| Formula | Space group | Case | Functional | Energy relative to the unstrained cell [meV/atom] | Mean in-plane stress, positive in tension [GPa] |
|---|---|---|---|---|---|
| tetragonal SnGe₄C | I4̄m2 | (001) in-plane biaxial strain of +0.75% | PET-OMAD-S (machine-learned potential) | 0.791 | 0.832 |